1. Ce-doped tetragonal ZrO<sub>2</sub> (P42/nmc) with 6.25% of the cation sites substituted, epitaxially strained to the (111) plane of the polar phase at -3% biaxial strain, in its own lowest-energy orientation, single Zr<sub>30</sub>Ce<sub>2</sub>O<sub>64</sub> SQS: DFT-LDA (remark: the same calculation in r2SCAN+rVV10 missed its lab check; the tetragonal cell is distorted, and is tetragonal only on average) total energy relative to the ferroelectric orthorhombic (Pca2_1) film -43.7 meV per formula unit
2. the gas-phase reaction [La(NMe2)3]2 → 2 La(NMe2)3: a collision-limit estimate on ωB97M(2)//PBE0-D3(BJ) (remark: not checked against measurements) upper limit of log10 k∞ (k∞ in s⁻¹) at 200 °C -3.4, upper limit of log10 k∞ (k∞ in s⁻¹) at 300 °C 0.6, upper limit of log10 k∞ (k∞ in s⁻¹) at 400 °C 3.4
3. the reaction CH2CO* → CH2* + CO* on Ir(211): optB88-vdW//rev-vdW-DF2 (remark: the same calculation in rev-vdW-DF2 missed its lab check; the saddle is mainly another motion than the bond's breaking) activation energy from the adsorbed reactant 0.05 eV, E<sub>a</sub>,app (from the gas-phase reactant) -2.12 eV
4. low-density amorphous structure of InGaZnO<sub>4</sub> at 4.75 grams per cubic centimetre, O atom (bonded to 1 In, 1 Ga and 1 Zn at 1.85 to 2.12 Å), defect-free quenched configuration #4: LAK on r²SCAN geometries (remark: such values missed their lab check; a learned potential made the glass) oxygen-17 quadrupolar coupling C_Q 5.41 MHz
5. gas-phase ion-pair formation e⁻ + AlMe2(SH) → AlMe2⁺ + SH⁻ + e⁻: PBE0-D3(BJ)//ωB97X-D3(BJ) (remark: not checked against measurements) thermochemical threshold E<sub>th</sub>(0 K) 8.10 eV
6. bare Ru(0001) surface, N atom (bonded to N) of intact adsorbed N2, areal coverage of 0.99 per square nanometer: PBEsol ΔSCF on r²SCAN+rVV10 geometries N 1s BE (vs. E<sub>F</sub>, one-point calibration to experiment) 398.65 eV
7. single gas-phase pair of neutral Mn and Ir atoms, lowest state found, φ defined by V(r) = (Z_1Z_2e²/4πε_0r)φ(r): scalar-relativistic r²SCAN (remark: not checked against measurements; lacks spin-orbit coupling, which matters here) φ(r = 1.6 Å) 0.000190, φ(r = 1.8 Å) -5.99e-05, φ(r = 2 Å) -0.000175
8. wurtzite Al0.75Sc0.25N with Be on 8.33% of the cation sites and O on 8.33% of the anion sites, stress-free, one quasi-random Al32Sc12Be4N44O4 cell: r²SCAN+rVV10 ε<sub>⊥</sub>^S (static, E ⊥ c) 8.96, static relative permittivity ε<sub>r</sub> along c at constant strain 12.03